Simulation summary

compound; symmetry; theory; result
Mg₇Al₂₂O₄₀; Cm; DFT-r2SCAN; "hole mass (along a) 2.1 m_e; hole mass (along b) 6.2 m_e"
Na2(BF4)F; I41/amd; DFT-r2SCAN; "nearest neighbours (B–F) 1.40 Å; nearest neighbours (Na–F) 2.15 Å"
K3Fe2Cl9; P-3m1; r2SCAN+U+rVV10; "energy above hull 2 meV/atom; density 2.66 g/cm³"
TlHBr; Immm; r2SCAN+rVV10; "field gradient Vzz (Tl) -3.25 ×10²¹ V/m²; field gradient's asymmetry (Tl) 0.46; field gradient Vzz (H) 3.10 ×10²¹ V/m²; field gradient's asymmetry (H) 0.02; quadrupole coupling size (H) 0.215 MHz; highest NQR line (H) 0.162 MHz"
CsBaCoF₆; Imma; DFT-HSE06; calculated band gap 4.03 eV
Pa₂SBr₂; R-3m; r2SCAN+rVV10; calculated band gap 0.00 eV
Sc₂Zn₆Ge₃; P-62m; DFT-r2SCAN; volume 16.8 Å³ per atom
CaZnMnF₆; P-31c; r2SCAN+U shifted to the HSE06 gap; "refractive index at long wavelengths 1.49; electronic permittivity 2.21; refractive index at 589 nm 1.50; birefringence at long wavelengths 0.026; birefringence at 589 nm 0.027; Abbe number 78"